P31c Si3N4(10-10) on Pnnm CaBr2(010) was studied in r²SCAN+rVV10, where its W_sep equals 1.24 J/m^2, its d_min (film–substrate) equals 2.19 Å and its interfacial dipole equals -0.17 eV.
Within r²SCAN+rVV10, AlB2-type yttrium disilicide (10-11) with a Mo2GaC(0001) overlayer is found to have a W_sep of 3.87 J/m^2, a d_min (film–substrate) of 2.50 Å and a contact potential difference of 0.65 eV.
interstitial H at the Au(001)/β-Ga2O3(100) interface (2.83·10¹⁴ at./cm²) was studied in r²SCAN (remark: a lone dopant may differ; an idealized interface; this method failed its lab check on Si and Ge), where its segregation energy relative to bulk β-Ga2O3 equals -1.25 eV, its interfacial segregation energy (Au bulk reference) equals -0.69 eV, its partition energy (inside Au less inside β-Ga2O3) equals -0.56 eV and its change in electron barrier height upon doping equals 0.17 eV.
the Er5Ga3/aluminum nitride (0001) interface was studied in r²SCAN with HSE06 band edges (remark: this method failed its lab check; 4f levels left out), where its n-type SBH equals 2.45 eV and its p-type SBH equals 3.16 eV.
Within r²SCAN with hybrid band edges, amorphous Si0.5Zr0.5O1.45N0.36 deposited on gallium nitride (remark: a learned potential made the glass; this method failed a lab check: barrier for electrons) is found to have a conduction band offset (insulator relative to the semiconductor) of 2.145 eV.
zinc diarsenide (100) with a nickel disilicide (110) overlayer was studied in r²SCAN+rVV10 (remark: this method failed a lab check: work of separation), where its W_sep equals 0.95 J/m^2.
Within HSE, I-42d CdSnAs2(110) on I-42d AgAlTe2(110) (remark: not checked against measurements) is found to have a valence-band edge of the film above that of the substrate of 0.25 eV and a conduction-band edge of the film above that of the substrate of -1.53 eV.
Within r²SCAN with hybrid band edges, amorphous Ge0.9Tb0.1O1.95 deposited on gallium nitride (remark: a learned potential made the glass; 4f levels left out) is found to have a valence band offset (barrier for holes) of 2.202 eV.